DFT results

[r2SCAN meta-GGA] Chevrel-phase UMo₆S₈: states at Fermi level with spin-orbit coupling = 0.43 per eV per atom
[r2SCAN meta-GGA] Y₃SnN₂ [P6₃/mmc, hexagonal]: resistivity times mean free path along worst axis = 95.2 ×10⁻¹⁶ Ω m²
[r2SCAN meta-GGA] Li₃GaSiO₅ [Pna2₁, orthorhombic]: calculated band gap = 4.55 eV
[r2SCAN meta-GGA] Ca₃Si [Pnma, orthorhombic]: interband ε2 (3 eV) = 7.0, interband ε2 (5 eV) = 4.2
[r2SCAN meta-GGA] MgAg₂Al [P4/mmm, tetragonal]: mean Bader charge (Mg) = 1.59 e, mean Bader charge (Ag) = -1.23 e, mean Bader charge (Al) = 0.88 e
[r2SCAN meta-GGA] Ba3RuN3 [P63/m]: elastic constant (C11) = 75.6 GPa, elastic constant (C12) = 20.1 GPa, elastic constant (C13) = 38.1 GPa, elastic constant (C33) = 105 GPa, elastic constant (C44) = 24.3 GPa
[r2SCAN meta-GGA] Fe₂CoZn [P4/mmm, tetragonal]: formation energy = -0.04 eV/atom
[r2SCAN+U+rVV10] CsZnTiCl₆ [C2, monoclinic]: nearest neighbours (Ti–Cl) = 2.42 Å, nearest neighbours (Zn–Cl) = 2.43 Å, nearest neighbours (Cs–Cl) = 3.42 Å
[r2SCAN meta-GGA] HfRh₄Ga₃ [P4/mmm, tetragonal]: electrons per atom (filled shells, Hf 5d) = 2.8, band centre from the Fermi level (filled shells, Hf 5d) = -3.80 eV, electrons per atom (filled shells, Rh 4d) = 8.4, band centre from the Fermi level (filled shells, Rh 4d) = -3.26 eV, electrons per atom (filled shells, Ga 4s) = 1.0, band centre from the Fermi level (filled shells, Ga 4s) = -8.06 eV
[r2SCAN meta-GGA] Ca₃LaAu₄ [Im3̄m, cubic]: mean Bader charge (Ca) = 1.39 e, mean Bader charge (La) = 1.47 e, mean Bader charge (Au) = -1.41 e
[r2SCAN meta-GGA] Hf₄O [Fdd2, orthorhombic] (remark: metallic, and in good metals electrons carry most of the heat): bulk over shear modulus = 1.84, longitudinal sound speed = 4.35 km/s, transverse sound speed = 2.44 km/s, mean sound speed = 2.72 km/s, Debye temperature = 307 K, minimum lattice thermal conductivity = 0.74 W/(m K)
[r2SCAN meta-GGA] La₂Rh₃ZnGe₄ [P4̄m2, tetragonal]: unscreened plasma energy of free electrons = 3.99 eV, least unscreened plasma energy over polarisations = 2.41 eV, lowest plasmon = 14.98 eV, plasmonic quality −ε1/ε2 at 633 nm = 0.23, sunlight absorbed by an opaque piece = 41 %, daylight through a 10 nm film = 37 %